Task: estimate the r2SCAN+U+rVV10 result for Sn₂NiF₆ in #147.
Answer: bulk modulus 32 GPa

Q: What does DFT (r2SCAN) give for Li5SnAs3 in C2/c?
A: The resistivity times mean free path along worst axis is 243 ×10⁻¹⁶ Ω m².